Computed values

When intermetallic LaPtZnGa (space group R3m) is calculated with PET-OMAD-S (machine-learned potential), the bulk modulus B is 88 GPa. We ran PBE on Ge2Si (space group P3m1) and found that its bulk modulus B is 69 GPa. We ran PET-OMat-S+D3(BJ) (machine-learned potential) on Al2SeS (space group P-6m2) and found that its bulk modulus B is 32 GPa. We ran PET-OMat-S (machine-learned potential) on InGaNAs (space group R3m) and found that its bulk modulus B is 80 GPa. When alpha-tungsten is calculated with PBEsol, the bulk modulus B is 325 GPa. In the lab, W (Im-3m) shows a bulk modulus of 324 GPa. When intermetallic Mo2Ag2Cu (space group I4mm) is calculated with EAM (force field) (remark: doubtful: it relaxed to a cell whose proportions differ from the given one's by over 8%), the bulk modulus B is 122 GPa. When ScGaO3 (space group R-3) is calculated with SevenNet-0 (machine-learned potential), the bulk modulus B is 190 GPa. When In2AlGaS6 (indium aluminum gallium sulfide) (space group R3) is calculated with MACE-MPA-0 (machine-learned potential), the bulk modulus B is 80 GPa.